According to the study of doping limits (r²SCAN, against HSE06's band edges), Ba$_{2}$PI [R$\bar{3}$m, #166] has a n-type doping limit below the conduction-band bottom of -0.958 eV and a p-type doping limit above the valence-band top of 0.68 eV.
At the the study of doping limits (r²SCAN+rVV10, against HSE06's band edges) level, ordered Mg$_{0.4}$Cd$_{0.6}$Se [I$\bar{4}$m2, #119] shows a n-type doping limit below the conduction-band bottom of -0.57 eV, a p-type doping limit above the valence-band top of 0.10 eV and a higher doping limit of 0.10 eV.
At the the study of doping limits (r²SCAN, against HSE06's band edges) level, GaSiO$_{3}$ [P$\bar{3}$1m, #162] shows a n-type doping limit below the conduction-band bottom of 1.81 eV and a p-type doping limit above the valence-band top of 0.71 eV.
At the the study of doping limits (r²SCAN+rVV10, against HSE06's band edges) level, ZnAlGeAs$_{3}$ [Cm, #8] shows a n-type doping limit below the conduction-band bottom of 0.11 eV and a p-type doping limit above the valence-band top of -0.10 eV.
According to the study of doping limits (r²SCAN, against HSE06's band edges), Ag$_{2}$CdSnSeS$_{3}$ [Cm, #8] has a n-type doping limit below the conduction-band bottom of -0.007 eV and a p-type doping limit above the valence-band top of 0.35 eV.
According to the study of doping limits (r²SCAN, against HSE06's band edges), ordered ZnSe$_{0.8}$S$_{0.2}$ [R3m, #160] has a n-type doping limit below the conduction-band bottom of -0.10 eV and a p-type doping limit above the valence-band top of -0.49 eV.
At the the study of doping limits (r²SCAN+rVV10, against HSE06's band edges) level, PbBi$_{2}$Se$_{4}$ [R$\bar{3}$m, #166] shows a n-type doping limit below the conduction-band bottom of 0.02 eV, a p-type doping limit above the valence-band top of 0.24 eV and a higher doping limit of 0.24 eV.
At the the study of doping limits (r²SCAN, against HSE06's band edges) level, Ba$_{2}$CuScO$_{4}$ [P4/mmm, #123] shows a n-type doping limit below the conduction-band bottom of 0.73 eV and a p-type doping limit above the valence-band top of 0.51 eV.
At the the study of doping limits (r²SCAN+rVV10, against HSE06's band edges) level, MgHg$_{2}$Se$_{2}$S [Cmc2$_{1}$, #36] shows a n-type doping limit below the conduction-band bottom of -0.45 eV, a p-type doping limit above the valence-band top of 0.22 eV and a higher doping limit of 0.22 eV.
At the the study of doping limits (r²SCAN, against HSE06's band edges) level, CdInON [Pca21] shows a n-type doping limit below the conduction-band bottom of -1.67 eV, a p-type doping limit above the valence-band top of 2.14 eV and a lower doping limit of -1.67 eV.
According to the study of doping limits (r²SCAN, against HSE06's band edges), Zn2HfO4 [C2/m] has a n-type doping limit below the conduction-band bottom of 0.37 eV, a p-type doping limit above the valence-band top of 1.40 eV and a lower doping limit of 0.37 eV.
At the the study of doping limits (r²SCAN, against HSE06's band edges) level, ordered Mg$_{0.25}$Hg$_{0.25}$Zn$_{0.5}$S [I$\bar{4}$2m, #121] shows a n-type doping limit below the conduction-band bottom of 0.29 eV and a p-type doping limit above the valence-band top of 0.14 eV.
According to the study of doping limits (r²SCAN, against HSE06's band edges), AgMg$_{2}$GaTe$_{4}$ [I$\bar{4}$2m, #121] has a n-type doping limit below the conduction-band bottom of 0.70 eV and a p-type doping limit above the valence-band top of 0.44 eV.
At the the study of doping limits (r²SCAN+rVV10, against HSE06's band edges) level, TlGe$_{3}$SbTe$_{5}$ [R3m, #160] shows a n-type doping limit below the conduction-band bottom of 0.59 eV and a p-type doping limit above the valence-band top of -0.14 eV.
According to the study of doping limits (r²SCAN, against HSE06's band edges), Zn3MoN4 [Pmn21] has a n-type doping limit below the conduction-band bottom of 0.04 eV, a p-type doping limit above the valence-band top of 0.96 eV and a lower doping limit of 0.04 eV.
According to the study of doping limits (r²SCAN, against HSE06's band edges), AgCd2AlTe4 [I-42m] has a n-type doping limit below the conduction-band bottom of 0.484 eV and a p-type doping limit above the valence-band top of 0.34 eV.
According to the study of doping limits (r²SCAN+rVV10, against HSE06's band edges), In$_{2}$AlAs$_{3}$ [I$\bar{4}$m2, #119] has a n-type doping limit below the conduction-band bottom of -0.67 eV, a p-type doping limit above the valence-band top of -0.44 eV and a higher doping limit of -0.44 eV.
At the the study of doping limits (r²SCAN, against HSE06's band edges) level, BaSiN2 [Cmce] shows a n-type doping limit below the conduction-band bottom of 0.64 eV and a p-type doping limit above the valence-band top of 0.11 eV.
At the the study of doping limits (r²SCAN, against HSE06's band edges) level, Sc$_{2}$SnO$_{5}$ [C2/c, #15] shows a n-type doping limit below the conduction-band bottom of 1.57 eV and a p-type doping limit above the valence-band top of 2.17 eV.
At the the study of doping limits (r²SCAN, against HSE06's band edges) level, scrutinyite-type stannic oxide shows a n-type doping limit below the conduction-band bottom of -2.45 eV and a p-type doping limit above the valence-band top of 0.98 eV.
According to the study of doping limits (r²SCAN+rVV10, against HSE06's band edges), CaGeSe$_{2}$ [Pm, #6] has a n-type doping limit below the conduction-band bottom of 0.765 eV and a p-type doping limit above the valence-band top of -0.39 eV.
According to the study of doping limits (r²SCAN, against HSE06's band edges), NaGe2N3 [Cmc21] has a n-type doping limit below the conduction-band bottom of -0.29 eV and a p-type doping limit above the valence-band top of 0.92 eV.
At the the study of doping limits (r²SCAN+rVV10, against HSE06's band edges) level, Bi$_{2}$SiSe$_{4}$ [R$\bar{3}$m, #166] shows a n-type doping limit below the conduction-band bottom of 0.964 eV and a p-type doping limit above the valence-band top of 1.73 eV.
At the the study of doping limits (r²SCAN+rVV10, against HSE06's band edges) level, NaBC [P63/mmc] shows a n-type doping limit below the conduction-band bottom of 0.81 eV and a p-type doping limit above the valence-band top of -0.25 eV.
According to the study of doping limits (r²SCAN+rVV10, against HSE06's band edges), MgHgTe2 [R3m] has a n-type doping limit below the conduction-band bottom of -0.29 eV, a p-type doping limit above the valence-band top of 0.04 eV and a higher doping limit of 0.04 eV.
At the the study of doping limits (r²SCAN, against HSE06's band edges) level, Ca$_{3}$Ta$_{4}$O$_{12}$F$_{2}$ [R$\bar{3}$m, #166] shows a n-type doping limit below the conduction-band bottom of 0.60 eV and a p-type doping limit above the valence-band top of 2.40 eV.
At the the study of doping limits (r²SCAN+rVV10, against HSE06's band edges) level, K$_{2}$HgGeS$_{4}$ [I$\bar{4}$2m, #121] shows a n-type doping limit below the conduction-band bottom of 1.27 eV.
At the the study of doping limits (r²SCAN, against HSE06's band edges) level, Sr$_{4}$Zr$_{4}$O$_{11}$ [Pm, #6] shows a n-type doping limit below the conduction-band bottom of 0.093 eV and a p-type doping limit above the valence-band top of 0.20 eV.
At the the study of doping limits (r²SCAN, against HSE06's band edges) level, In$_{2}$GeSe [I$\bar{4}$2d, #122] shows a n-type doping limit below the conduction-band bottom of -0.76 eV, a p-type doping limit above the valence-band top of 0.38 eV and a higher doping limit of 0.38 eV.
According to the study of doping limits (r²SCAN, against HSE06's band edges), SrCaYBiO$_{6}$ [P$\bar{1}$, #2] has a n-type doping limit below the conduction-band bottom of 1.34 eV and a p-type doping limit above the valence-band top of 2.03 eV.
At the the study of doping limits (r²SCAN+rVV10, against HSE06's band edges) level, CaGa$_{2}$Te$_{4}$ [Cccm, #66] shows a n-type doping limit below the conduction-band bottom of -0.29 eV and a p-type doping limit above the valence-band top of 0.11 eV.
According to the study of doping limits (r²SCAN+rVV10, against HSE06's band edges), Mg2ZnTe3 [Cmc21] has a n-type doping limit below the conduction-band bottom of 0.57 eV.